Computed values

RbKHgTe in F-43m
functional: r2SCAN
hole mass (harmonic mean over directions): 0.636 m_e
shear modulus (Hill average): 9.38 GPa
Young's modulus (Hill average): 23.53 GPa
elastic constant C11: 25.72 GPa
elastic constant C12: 11.09 GPa

YNi4B in P6/mmm
functional: r2SCAN+rVV10
density of states within about 0.4 eV of the Fermi level: 0.563 states/eV per atom

Na2CdGeSe2Te2 in Fmm2
functional: r2SCAN
electron effective mass: 0.19 electron masses

GeClF3 in Cmc21, at 4 GPa
functional: r2SCAN+D3(BJ)
volume: 15.1 Å³ per atom

Y6NiGe2 in P-62m
functional: PBEsol
density of states within about 0.2 eV of the Fermi level: 1.380 states/eV per atom

BiNS2F6 in Cmmm, +1.5% shear strain between [100] and [010]
functional: rev-vdW-DF2
energy relative to the unstrained cell: 0.015 meV/atom
shear stress: 0.022 GPa

C6H6AlIO2 in P-1, under 1 GPa pressure
functional: rVV10
remark: doubtful
hole mass (harmonic mean over directions): 2.277 m_e

MgSnZn2O4 in Pmm2
functional: PBEsol
remark: doubtful
hole mass (harmonic mean over directions): 1.093 m_e